Simulation summary

Crystal & System & Method & Remark & C 1s core-electron binding energy (CEBE) from the adsorbate-free substrate's vacuum level on a scale anchored to one measured line [eV] \\
\hline
(101) face of alpha-cristobalite SiO2 with 2.4 O-bound trimethylsilyl groups and 2.4 OH groups per square nanometre & C atom (bonded to 3 H and Al; one of 3 alike) of intact adsorbed AlMe3, at a coverage of 0.61/nm² & PBEsol ΔSCF on r2SCAN+rVV10 geometries & its lab check passed, but had no case like this; one of several forms of this termination & 287.74 \\